Computed values

amorphous SiO₂ containing one OH for every six silicon atoms (simulated as Si₃₆O₇₅H₆), reaction Si-OH + HBr → Si-Br + H2O of one molecule with one Si-OH bond, at one 1.62 Å bond picked for a low product, with the attacked Si bonded to 4 O, and the leaving O to 1 H and 1 Si at an angle of 118° to the bond, before the molecule comes
functional: r2SCAN+rVV10
remark: the glass is a bond-switching model
attacked-Si Bader charge: 3.25 e
Bader charge of the leaving oxygen: -1.46 e

PSG with a cation fraction P/(P + Si) of 1/9 (model Si₃₂P₄O₇₄), reaction Si-O + H2S → Si-SH + H-O of one molecule with one Si-O bond, at one typical 1.62 Å bond of the attacked SiO4 unit, leaving O shared by 2 Si with a bond angle of 141°, molecule adjacent prior to reaction
functional: r2SCAN+rVV10
remark: the glass is a bond-switching model
attacked-Si Bader charge: 3.27 e
Bader charge of the leaving oxygen: -1.63 e
partial charge (Bader) on the molecule's S: 0.05 e
net atomic charge of the transferred H from Bader analysis: -0.05 e

amorphous TiSi2O6, reaction Si-O + NH3 → Si-NH2 + H-O of one molecule with one Si-O bond, at one 1.66 Å bond picked for a low transition state, with the attacked Si bonded to 4 O, and the leaving O to 1 Si and 1 Ti at an angle of 142° to the bond, at the transition state
functional: r2SCAN+rVV10
remark: a learned potential made the glass; other bonds change too; the highest of 2 saddles
attacked-Si Bader charge: 3.22 e
Bader charge of the leaving oxygen: -1.15 e
partial charge (Bader) on the molecule's N: -1.50 e
net atomic charge of the transferred H from Bader analysis: 0.54 e

porous organosilicate glass (SiCOH) with two methyl groups to three Si (modelled as Si27C18O45H54), reaction Si-CH3 + H2S → Si-SH + CH4 of one molecule with one Si-CH3 bond, at one 1.84 Å bond picked for a low transition state, with the attacked Si bonded to 3 O and 1 C, and the leaving C to 3 H and 1 Si at angles of 111°, 111° and 112° to the bond, in the product
functional: r2SCAN+rVV10
remark: the glass is a bond-switching model
attacked-Si Bader charge: 3.14 e
partial charge (Bader) on the molecule's S: -0.66 e

silicon-rich hydrogenated amorphous silicon nitride (SiN:H) with 13% H (modelled as Si52N56H16), reaction Si-N + HCl → Si-Cl + H-N of one molecule with one Si-N bond, at one 1.73 Å bond picked as typical, with the attacked Si bonded to 1 H, 2 N and 1 Si, and the leaving N to 3 Si at angles of 108° and 127° to the bond, in the product
functional: r2SCAN+rVV10
remark: the glass is a bond-switching model; the attacked bond doesn't fully break
attacked-Si Bader charge: 2.30 e
Bader charge of the leaving nitrogen: -1.96 e
partial charge (Bader) on the molecule's Cl: -0.76 e
net atomic charge of the transferred H from Bader analysis: 0.40 e

amorphous phase of Zn₂SiO₄, reaction Si-O + CH3OH → Si-OCH3 + H-O of one molecule with one Si-O bond, at one 1.66 Å bond picked for a low transition state and for a low product, with the attacked Si bonded to 4 O, and the leaving O to 1 Si and 2 Zn at angles of 125° and 130° to the bond, in the product
functional: r2SCAN+rVV10
remark: a learned potential made the glass; other bonds change too
attacked-Si Bader charge: 3.22 e
Bader charge of the leaving oxygen: -1.26 e
partial charge (Bader) on the molecule's O: -1.39 e
net atomic charge of the transferred H from Bader analysis: 0.60 e

amorphous Si-O-C network in which 9% of the atoms are C and none are H (model stoichiometry Si₄₂C₁₀O₆₄), reaction Si-O + CH3OH → Si-OCH3 + H-O of one molecule with one Si-O bond, single representative site in the absence of the molecule, bond length 1.63 Å, bond angle 134° at O, nearest neighbors 4 O for the attacked Si and 2 Si for the leaving O
functional: r2SCAN+rVV10
remark: the glass is a bond-switching model
attacked-Si Bader charge: 3.26 e
Bader charge of the leaving oxygen: -1.63 e

amorphous phase of Si₄O₅N₂, reaction Si-O + H2 → Si-H + H-O of one molecule with one Si-O bond, at one 1.69 Å bond picked for a low transition state, with the attacked Si bonded to 3 N and 1 O, and the leaving O to 2 Si at an angle of 94° to the bond, with the molecule beside it, before it reacts
functional: r2SCAN+rVV10
remark: a learned potential made the glass
attacked-Si Bader charge: 3.09 e
Bader charge of the leaving oxygen: -1.61 e
net atomic charge of the molecule's attacking H from Bader analysis: 0.02 e
net atomic charge of the transferred H from Bader analysis: -0.01 e

a-SiC:H with 42 at.% H (modeled as Si₄₀C₄₄H₆₀), reaction Si-C + H2S → Si-SH + H-C of one molecule with one Si-C bond, at one 1.9 Å bond picked for a low transition state, with the attacked Si bonded to 4 C, and the leaving C to 4 Si at angles of 84°, 104° and 136° to the bond, with the molecule beside it, before it reacts
functional: r2SCAN+rVV10
remark: the glass is a bond-switching model
attacked-Si Bader charge: 2.77 e
Bader charge of the leaving carbon: -2.69 e
partial charge (Bader) on the molecule's S: 0.01 e
net atomic charge of the transferred H from Bader analysis: -0.02 e

amorphous phase of Hf₂Si₂O₅N₂, reaction Si-N + HCl → Si-Cl + H-N of one molecule with one Si-N bond, at one 1.7 Å bond picked as typical, with the attacked Si bonded to 2 O and 2 N, and the leaving N to 3 Si at angles of 122° and 123° to the bond, before the molecule comes
functional: r2SCAN+rVV10
remark: a learned potential made the glass
attacked-Si Bader charge: 3.18 e
Bader charge of the leaving nitrogen: -2.33 e

organosilicate glass (SiCOH) with 25% of its bridges as Si-CH₂-Si (Si₃₂C₁₆O₄₈H₃₂ model), reaction Si-O + CH3OH → Si-OCH3 + H-O of one molecule with one Si-O bond, at one typical 1.62 Å bond, attacked Si bonded to 3 O and 1 C, leaving O bonded to 2 Si at 133° to the bond, before the molecule arrives
functional: r2SCAN+rVV10
remark: the glass is a bond-switching model
attacked-Si Bader charge: 3.15 e
Bader charge of the leaving oxygen: -1.64 e

amorphous phase of La₂Si₂O₇, reaction Si-O + CH3OH → Si-OCH3 + H-O of one molecule with one Si-O bond, at one 1.62 Å bond picked for a low transition state, with the attacked Si bonded to 4 O, and the leaving O to 1 Si and 2 La at angles of 85° and 125° to the bond, with the molecule beside it, before it reacts
functional: r2SCAN+rVV10
remark: a learned potential made the glass; other bonds change too
attacked-Si Bader charge: 3.20 e
Bader charge of the leaving oxygen: -1.56 e
partial charge (Bader) on the molecule's O: -1.25 e
net atomic charge of the transferred H from Bader analysis: 0.66 e

amorphous HfSiO4, reaction Si-O + HBr → Si-Br + H-O of one molecule with one Si-O bond, at one 1.6 Å bond picked as typical, with the attacked Si bonded to 4 O, and the leaving O to 2 Si at an angle of 131° to the bond, before the molecule comes
functional: r2SCAN+rVV10
remark: a learned potential made the glass
attacked-Si Bader charge: 3.25 e
Bader charge of the leaving oxygen: -1.63 e

amorphous phase of CaMgSi₂O₆, reaction Si-O + NH3 → Si-NH2 + H-O of one molecule with one Si-O bond, no molecule present, typical Si–O site, d = 1.68 Å, attacked Si coordinated by 4 O, leaving O by 2 Si and 1 Ca making 89° and 124° with the bond
functional: r2SCAN+rVV10
remark: a learned potential made the glass
attacked-Si Bader charge: 3.21 e
Bader charge of the leaving oxygen: -1.66 e

x = 1.5 composition of a-SiOₓ modeled by Si₄₄O₆₆, reaction Si-Si + HCl → Si-Cl + H-Si of one molecule with one Si-Si bond, at one 2.3 Å bond picked for a low transition state, with the attacked Si bonded to 2 O and 2 Si, and the leaving Si to 3 O and 1 Si at angles of 107°, 108° and 116° to the bond, before the molecule comes
functional: r2SCAN+rVV10
remark: the glass is a bond-switching model
attacked-Si Bader charge: 1.72 e
Bader charge of the leaving silicon: 2.35 e

densified a-SiO₂, reaction Si-O + HCl → Si-Cl + H-O of one molecule with one Si-O bond, single representative site in the absence of the molecule, bond length 1.62 Å, bond angle 139° at O, nearest neighbors 4 O for the attacked Si and 2 Si for the leaving O
functional: r2SCAN+rVV10
remark: the glass is a bond-switching model
attacked-Si Bader charge: 3.27 e
Bader charge of the leaving oxygen: -1.64 e

a-Si:H with 10 at.% H (H₁₂Si₁₀₈ model), reaction Si-H + HCl → Si-Cl + H2 of one molecule with one Si-H bond, at one 1.5 Å bond picked as typical, with the attacked Si bonded to H at 1.50, Si at 2.33, Si at 2.35 and Si at 2.48 Å, and the leaving H to 1 Si, at the transition state
functional: r2SCAN+rVV10
remark: a learned potential made the glass
attacked-Si Bader charge: 0.12 e
Bader charge of the leaving hydrogen: -0.23 e
partial charge (Bader) on the molecule's Cl: -0.66 e
net atomic charge of the transferred H from Bader analysis: 0.13 e

a-SiOCN containing 11 at.% H (Si₄₀O₄₀N₁₈C₁₀H₁₄ cell), reaction Si-N + H2S → Si-SH + H-N of one molecule with one Si-N bond, at one 1.74 Å bond picked as typical, with the attacked Si bonded to 3 O and 1 N, and the leaving N to 1 H and 2 Si at angles of 107° and 139° to the bond, with the molecule beside it, before it reacts
functional: r2SCAN+rVV10
remark: the glass is a bond-switching model
attacked-Si Bader charge: 3.22 e
Bader charge of the leaving nitrogen: -1.96 e
partial charge (Bader) on the molecule's S: 0.04 e
net atomic charge of the transferred H from Bader analysis: 0.00 e

amorphous SiBCN with 8% H (modelled as Si28B24N54C8H10), reaction Si-C + CH3OH → Si-OCH3 + H-C of one molecule with one Si-C bond, at one 1.9 Å bond picked as typical, with the attacked Si bonded to 2 N and 2 C, and the leaving C to 2 B and 2 Si at angles of 95°, 115° and 130° to the bond, before the molecule comes
functional: r2SCAN+rVV10
remark: the glass is a bond-switching model
attacked-Si Bader charge: 2.88 e
Bader charge of the leaving carbon: -2.61 e

amorphous SiOₓ with x = 1.75 (modelled as Si40O70), reaction Si-O + H2 → Si-H + H-O of one molecule with one Si-O bond, at one 1.61 Å bond picked as typical, with the attacked Si bonded to 4 O, and the leaving O to 2 Si at an angle of 123° to the bond, at the transition state
functional: r2SCAN+rVV10
remark: the glass is a bond-switching model; the highest of 2 saddles
attacked-Si Bader charge: 3.21 e
Bader charge of the leaving oxygen: -1.54 e
net atomic charge of the molecule's attacking H from Bader analysis: -0.62 e
net atomic charge of the transferred H from Bader analysis: 0.60 e